At the DFT-LDA level, LaNaPb2 (P4/mmm) shows a bulk elastic modulus of 49 GPa.